{"compound": "baddeleyite-type HfO2", "system": "N atom occupying an O lattice site, charge -1, at a 4-fold site of O, C1 symmetry, atom: the defect's N, with 4 Hf and 2 O as neighbours", "method": "DFT (r2SCAN)", "single-atom (Einstein) wavenumber (stiffest axis, with all other atoms held) [cm-1]": 677, "single-atom (Einstein) wavenumber (middle axis, with all other atoms held) [cm-1]": 593, "single-atom (Einstein) wavenumber (softest axis, with all other atoms held) [cm-1]": 553}
{"compound": "diamond cubic Si", "space_group": "Fd-3m", "system": "interstitial Si, charge 0, Cs but nearly C2v symmetry, atom: the defect's Si, with 6 Si as neighbours", "method": "DFT (r2SCAN)", "remark": "the structure may be metastable in r2SCAN", "single-atom (Einstein) wavenumber (stiffest axis, with all other atoms held) [cm-1]": 375, "single-atom (Einstein) wavenumber (middle axis, with all other atoms held) [cm-1]": 273, "single-atom (Einstein) wavenumber (softest axis, with all other atoms held) [cm-1]": 219, "single-atom (Einstein) wavenumber (stiffest axis, with all other atoms held, 64-site cell, one k-point) [cm-1]": 382}